Relaxed structures from a DFT study of Rh at the coincidence interface of Cu(111) with N-terminated TiN(111)

They can include metastable forms and reference structures, such as a clean host or a free molecule. Learned potentials proposed many of the starting structures, and made any amorphous part.

A slab (Cu84N36RhTi27), relaxed in r2SCAN with the first 30 atoms held:
148
Lattice="7.5849 4.3791 0 -7.5849 4.3791 0 0 0 34.14" pbc="T T F"
Ti -0.851 1.46 12.562
Ti -3.37 2.925 12.562
Ti 1.687 2.925 12.562
Ti -5.908 4.39 12.562
Ti -0.851 4.39 12.562
Ti 4.206 4.39 12.562
Ti -3.38 5.839 12.562
Ti 1.677 5.839 12.562
Ti -0.842 7.304 12.562
N -5.062 2.925 13.506
N -0.005 2.925 13.506
N 5.052 2.925 13.506
N -0.005 0.006 13.638
N -2.534 1.465 13.649
N 2.523 1.465 13.649
N -2.534 4.385 13.638
N 2.523 4.385 13.638
N -0.005 5.844 13.649
Cu -1.256 0.756 15.253
Cu -2.558 2.927 15.253
Cu 2.499 2.927 15.253
Cu -6.316 5.093 15.253
Cu -3.784 5.134 15.253
Cu -1.259 5.093 15.253
Cu 1.273 5.135 15.253
Cu 3.798 5.093 15.253
Cu -0.029 7.306 15.253
Cu -5.062 2.925 15.401
Cu -0.005 2.925 15.401
Cu 5.052 2.925 15.401
Rh 1.681 2.925 5.41
N -0.018 2.925 6.429
N 2.529 4.396 6.43
N -5.055 5.833 6.431
N 0.005 0.022 6.51
N -2.532 1.463 6.493
N -5.064 2.925 6.494
N 5.032 2.925 6.51
N -2.532 4.387 6.493
N 0.005 5.828 6.509
Ti -1.697 2.925 7.322
Ti -4.215 4.379 7.322
Ti 5.891 4.391 7.329
Ti -1.694 5.838 7.33
Ti 3.369 5.85 7.322
Ti 0.845 7.304 7.33
Ti 0.812 1.421 7.42
Ti 3.418 2.925 7.42
Ti 0.812 4.429 7.42
N -0.844 1.466 8.817
N -3.375 2.925 8.797
N 1.681 2.925 8.829
N -5.906 4.391 8.818
N -0.843 4.384 8.818
N 4.204 4.382 8.818
N -3.381 5.847 8.817
N 1.679 5.838 8.817
N -0.847 7.304 8.833
Ti -2.532 1.463 9.997
Ti 2.522 1.467 10.02
Ti -5.062 2.924 9.998
Ti -0.002 2.924 10.019
Ti 5.056 2.924 10.004
Ti -2.532 4.385 9.997
Ti 2.522 4.382 10.019
Ti 7.578 4.38 10.003
Ti -0.006 5.847 10.003
N 0.837 1.463 11.241
N -1.692 2.924 11.233
N 3.368 2.924 11.24
N -4.217 4.381 11.233
N 0.837 4.385 11.24
N 5.894 4.384 11.238
N -1.69 5.844 11.238
N 3.368 5.846 11.234
N 0.839 7.303 11.238
Cu -0.005 0.005 17.307
Cu -2.533 4.384 17.307
Cu 2.523 4.385 17.307
Cu -1.282 2.196 17.353
Cu 1.265 2.184 17.353
Cu 3.775 2.196 17.353
Cu -5.054 4.396 17.353
Cu 0.002 4.396 17.353
Cu 5.059 4.395 17.353
Cu -1.263 6.563 17.354
Cu 1.246 6.575 17.353
Cu 3.793 6.563 17.353
Cu -2.534 1.465 19.422
Cu -0.007 1.46 19.408
Cu 2.523 1.465 19.422
Cu -6.329 3.658 19.407
Cu -3.793 3.656 19.407
Cu -1.273 3.658 19.407
Cu 1.264 3.656 19.407
Cu 3.784 3.658 19.407
Cu 6.32 3.656 19.407
Cu -2.535 5.839 19.408
Cu -0.006 5.844 19.422
Cu 2.521 5.839 19.408
Cu -1.267 0.735 21.479
Cu 1.259 0.735 21.479
Cu -5.06 2.926 21.47
Cu -2.532 2.926 21.479
Cu -0.004 2.926 21.47
Cu 2.525 2.926 21.479
Cu 5.053 2.926 21.47
Cu -3.796 5.115 21.479
Cu -1.269 5.114 21.479
Cu 1.261 5.115 21.479
Cu 3.787 5.114 21.479
Cu -0.004 7.305 21.479
Cu -0.004 0.006 23.543
Cu -3.797 2.196 23.542
Cu -1.267 2.196 23.541
Cu 1.259 2.196 23.542
Cu 3.789 2.196 23.542
Cu -5.061 4.384 23.542
Cu -2.533 4.385 23.543
Cu -0.004 4.385 23.542
Cu 2.524 4.385 23.543
Cu 5.052 4.384 23.542
Cu -1.269 6.575 23.542
Cu 1.261 6.575 23.541
Cu -2.53 1.467 25.601
Cu -0.002 1.467 25.602
Cu 2.527 1.467 25.601
Cu -6.322 3.657 25.602
Cu -3.794 3.657 25.602
Cu -1.266 3.657 25.602
Cu 1.262 3.657 25.602
Cu 3.791 3.657 25.602
Cu 6.319 3.656 25.602
Cu -2.53 5.846 25.602
Cu -0.001 5.846 25.601
Cu 2.527 5.846 25.602
Cu -1.268 0.736 27.642
Cu 1.261 0.736 27.642
Cu -5.06 2.926 27.643
Cu -2.531 2.926 27.643
Cu -0.003 2.926 27.643
Cu 2.525 2.926 27.643
Cu 5.053 2.926 27.643
Cu -3.796 5.115 27.643
Cu -1.267 5.115 27.643
Cu 1.261 5.115 27.642
Cu 3.789 5.115 27.642
Cu -0.003 7.305 27.643

A slab (Cu84N36RhTi27), relaxed in r2SCAN with the first 30 atoms held:
148
Lattice="7.5849 4.3791 0 -7.5849 4.3791 0 0 0 34.14" pbc="T T F"
Ti -0.851 1.46 12.562
Ti -3.37 2.925 12.562
Ti 1.687 2.925 12.562
Ti -5.908 4.39 12.562
Ti -0.851 4.39 12.562
Ti 4.206 4.39 12.562
Ti -3.38 5.839 12.562
Ti 1.677 5.839 12.562
Ti -0.842 7.304 12.562
N -5.062 2.925 13.506
N -0.005 2.925 13.506
N 5.052 2.925 13.506
N -0.005 0.006 13.638
N -2.534 1.465 13.649
N 2.523 1.465 13.649
N -2.534 4.385 13.638
N 2.523 4.385 13.638
N -0.005 5.844 13.649
Cu -1.256 0.756 15.253
Cu -2.558 2.927 15.253
Cu 2.499 2.927 15.253
Cu -6.316 5.093 15.253
Cu -3.784 5.134 15.253
Cu -1.259 5.093 15.253
Cu 1.273 5.135 15.253
Cu 3.798 5.093 15.253
Cu -0.029 7.306 15.253
Cu -5.062 2.925 15.401
Cu -0.005 2.925 15.401
Cu 5.052 2.925 15.401
Rh -4.218 4.385 5.27
N -5.015 3.005 6.441
N -2.626 4.385 6.442
N -5.015 5.764 6.442
N 0.009 0.005 6.474
N -2.54 1.477 6.474
N -0.01 2.915 6.486
N 5.045 2.912 6.474
N 2.534 4.384 6.485
N -0.011 5.853 6.485
Ti 0.823 1.462 7.328
Ti -1.686 2.91 7.328
Ti 3.376 2.936 7.328
Ti 0.838 4.384 7.313
Ti 5.895 4.384 7.307
Ti 3.377 5.833 7.327
Ti -1.685 5.859 7.328
Ti 0.823 7.307 7.326
Ti -4.218 4.384 7.711
N -0.851 1.459 8.792
N -3.37 2.917 8.842
N 1.69 2.911 8.795
N -5.914 4.386 8.843
N -0.864 4.385 8.796
N 4.214 4.386 8.792
N -3.372 5.851 8.843
N 1.688 5.858 8.795
N -0.849 7.309 8.792
Ti 0.001 0.004 9.993
Ti -2.536 1.469 9.993
Ti 0 2.932 9.979
Ti 5.049 2.919 9.995
Ti 2.514 4.384 9.978
Ti 0.001 5.835 9.978
Ti 2.512 1.485 10.052
Ti -2.509 4.384 10.051
Ti 2.513 7.284 10.051
N 0.829 1.465 11.24
N -1.685 2.917 11.24
N 3.37 2.933 11.24
N 0.838 4.384 11.231
N 5.894 4.384 11.23
N 3.369 5.836 11.241
N -1.684 5.851 11.24
N 0.83 7.301 11.24
N -4.219 4.384 11.252
Cu -0.005 0.006 17.307
Cu -2.533 4.386 17.307
Cu 2.524 4.386 17.307
Cu -1.281 2.197 17.353
Cu 1.265 2.185 17.354
Cu 3.775 2.197 17.353
Cu -5.054 4.396 17.353
Cu 0.002 4.397 17.353
Cu 5.059 4.397 17.353
Cu -1.263 6.564 17.354
Cu 1.247 6.576 17.353
Cu 3.793 6.564 17.353
Cu -2.533 1.467 19.422
Cu -0.007 1.462 19.408
Cu 2.523 1.467 19.422
Cu -6.329 3.66 19.407
Cu -3.793 3.658 19.408
Cu -1.272 3.66 19.407
Cu 1.264 3.658 19.407
Cu 3.784 3.659 19.407
Cu 6.32 3.658 19.407
Cu -2.535 5.841 19.408
Cu -0.005 5.846 19.422
Cu 2.522 5.841 19.408
Cu -1.267 0.738 21.479
Cu 1.26 0.738 21.479
Cu -5.06 2.928 21.47
Cu -2.531 2.929 21.479
Cu -0.003 2.929 21.47
Cu 2.525 2.929 21.479
Cu 5.054 2.928 21.47
Cu -3.795 5.117 21.479
Cu -1.269 5.117 21.48
Cu 1.262 5.117 21.479
Cu 3.788 5.117 21.479
Cu -0.003 7.308 21.479
Cu -0.004 0.009 23.543
Cu -3.796 2.199 23.542
Cu -1.267 2.199 23.542
Cu 1.26 2.199 23.542
Cu 3.79 2.199 23.542
Cu -5.06 4.388 23.542
Cu -2.532 4.388 23.543
Cu -0.003 4.388 23.542
Cu 2.525 4.388 23.543
Cu 5.053 4.388 23.542
Cu -1.268 6.578 23.542
Cu 1.261 6.579 23.542
Cu -2.529 1.471 25.601
Cu -0.001 1.471 25.602
Cu 2.528 1.471 25.601
Cu -6.321 3.66 25.602
Cu -3.793 3.66 25.602
Cu -1.265 3.66 25.602
Cu 1.264 3.66 25.602
Cu 3.792 3.66 25.602
Cu 6.32 3.66 25.602
Cu -2.529 5.85 25.602
Cu 2.528 5.85 25.602
Cu -0.001 5.85 25.601
Cu -1.267 0.74 27.642
Cu 1.262 0.74 27.642
Cu -5.059 2.93 27.643
Cu -2.53 2.93 27.642
Cu -0.002 2.93 27.643
Cu 2.526 2.93 27.643
Cu 5.054 2.93 27.643
Cu -3.795 5.119 27.642
Cu -1.266 5.119 27.642
Cu 1.262 5.119 27.643
Cu 3.79 5.119 27.642
Cu -0.002 7.309 27.642

A slab (Cu84N36RhTi27, net moment 1.9 μB), relaxed in r2SCAN with the first 30 atoms held:
148
Lattice="7.5849 4.3791 0 -7.5849 4.3791 0 0 0 34.14" pbc="T T F"
Ti -0.851 1.46 12.562
Ti -3.37 2.925 12.562
Ti 1.687 2.925 12.562
Ti -5.908 4.39 12.562
Ti -0.851 4.39 12.562
Ti 4.206 4.39 12.562
Ti -3.38 5.839 12.562
Ti 1.677 5.839 12.562
Ti -0.842 7.304 12.562
N -5.062 2.925 13.506
N -0.005 2.925 13.506
N 5.052 2.925 13.506
N -0.005 0.006 13.638
N -2.534 1.465 13.649
N 2.523 1.465 13.649
N -2.534 4.385 13.638
N 2.523 4.385 13.638
N -0.005 5.844 13.649
Cu -1.256 0.756 15.253
Cu -2.558 2.927 15.253
Cu 2.499 2.927 15.253
Cu -6.316 5.093 15.253
Cu -3.784 5.134 15.253
Cu -1.259 5.093 15.253
Cu 1.273 5.135 15.253
Cu 3.798 5.093 15.253
Cu -0.029 7.306 15.253
Cu -5.062 2.925 15.401
Cu -0.005 2.925 15.401
Cu 5.052 2.925 15.401
Rh 1.68 2.925 5.347
N -0.042 2.925 6.435
N 2.541 4.417 6.436
N -5.044 5.813 6.436
N 0.002 0.018 6.505
N -2.532 1.463 6.502
N -5.064 2.925 6.503
N 5.037 2.925 6.506
N -2.532 4.387 6.502
N 0.002 5.832 6.505
Ti -1.692 2.925 7.329
Ti -4.218 4.383 7.329
Ti 5.89 4.392 7.328
Ti -1.695 5.837 7.329
Ti 3.367 5.846 7.329
Ti 0.846 7.304 7.328
Ti 0.819 1.434 7.376
Ti 3.403 2.925 7.376
Ti 0.819 4.417 7.376
N -0.845 1.465 8.823
N -3.375 2.925 8.829
N 1.681 2.925 8.82
N -5.907 4.389 8.823
N -0.844 4.385 8.823
N 4.206 4.382 8.823
N -3.379 5.847 8.823
N 1.678 5.84 8.823
N -0.847 7.304 8.836
Ti -0.006 0.003 10.001
Ti -2.533 1.464 10
Ti 2.522 1.466 10.01
Ti -5.061 2.924 10.001
Ti -0.002 2.924 10.011
Ti 5.054 2.924 10.003
Ti -2.533 4.384 9.999
Ti 2.522 4.382 10.01
Ti -0.006 5.845 10.002
N 0.838 1.464 11.238
N -1.692 2.924 11.234
N 3.367 2.924 11.238
N -4.218 4.382 11.234
N 0.837 4.384 11.238
N 5.894 4.384 11.237
N -1.69 5.844 11.238
N 3.367 5.845 11.235
N 0.839 7.303 11.237
Cu -0.005 0.005 17.307
Cu -2.533 4.384 17.307
Cu 2.523 4.384 17.307
Cu -1.282 2.195 17.353
Cu 1.265 2.184 17.354
Cu 3.775 2.195 17.353
Cu -5.054 4.395 17.353
Cu 0.002 4.395 17.353
Cu 5.059 4.395 17.353
Cu -1.263 6.563 17.354
Cu 1.246 6.575 17.353
Cu 3.793 6.563 17.354
Cu -2.534 1.464 19.422
Cu -0.007 1.459 19.408
Cu 2.522 1.464 19.422
Cu -6.33 3.657 19.408
Cu -3.793 3.655 19.408
Cu -1.273 3.657 19.407
Cu 1.263 3.655 19.408
Cu 3.783 3.657 19.408
Cu 6.32 3.655 19.408
Cu -2.536 5.838 19.408
Cu -0.006 5.843 19.423
Cu 2.521 5.838 19.408
Cu -1.268 0.734 21.479
Cu 1.259 0.733 21.48
Cu -5.061 2.924 21.471
Cu -2.533 2.925 21.479
Cu -0.004 2.924 21.471
Cu 2.524 2.925 21.479
Cu 5.052 2.924 21.471
Cu -3.796 5.113 21.479
Cu -1.27 5.113 21.48
Cu 1.261 5.113 21.479
Cu 3.787 5.113 21.48
Cu -0.004 7.304 21.479
Cu -0.005 0.003 23.543
Cu -3.798 2.193 23.542
Cu -1.268 2.193 23.542
Cu 1.258 2.193 23.542
Cu 3.788 2.193 23.542
Cu -5.062 4.382 23.542
Cu -2.534 4.382 23.543
Cu -0.005 4.382 23.542
Cu 2.523 4.382 23.543
Cu 5.052 4.382 23.542
Cu -1.27 6.572 23.542
Cu 1.26 6.573 23.542
Cu -2.531 1.464 25.601
Cu -0.003 1.464 25.602
Cu 2.526 1.464 25.601
Cu -6.323 3.653 25.602
Cu -3.795 3.653 25.602
Cu -1.267 3.654 25.602
Cu 1.262 3.654 25.602
Cu 3.79 3.653 25.602
Cu 6.318 3.653 25.602
Cu -2.531 5.843 25.602
Cu -0.002 5.843 25.601
Cu 2.526 5.843 25.602
Cu -1.269 0.733 27.643
Cu 1.26 0.733 27.643
Cu -5.061 2.923 27.643
Cu -2.533 2.923 27.643
Cu -0.004 2.923 27.643
Cu 2.524 2.922 27.643
Cu 5.052 2.923 27.643
Cu -3.797 5.112 27.643
Cu -1.268 5.112 27.643
Cu 1.26 5.112 27.643
Cu 3.788 5.112 27.643
Cu -0.004 7.302 27.643
